Calculated properties

Ca4P2ClI in R-3m by r²SCAN → mean electron mass 0.48 m_e